First-principles data

At the PBE+D3(BJ) level, the As_{Se} defect (site 3 of 3) in WMoSSe3 (P3m1, no. 156) (1 in 12) shows a substitution energy of 1.49 eV.